{"formula": "LiSbPo2", "sg": "C2/c, no. 15", "xc": "r²SCAN+rVV10", "imaginary part of the dielectric constant due to interband transitions at 3 eV": 10, "imaginary part of the dielectric constant due to interband transitions at 5 eV": 5.4}